Calculated properties

HCOO on N(CH3)2-precovered Mo(321) (3.6 N(CH3)2/nm²), slab cell with a surface area of 1.11 nm² by rev-vdW-DF2 → shortest adsorbate-to-substrate O–Mo bond distance 2.13 angstrom, shortest adsorbate-to-substrate C–Mo bond distance 2.29 angstrom, length of the longest O-C bond within the adsorbed species 1.38 angstrom, length of the C–H bond in the adsorbed state 1.10 angstrom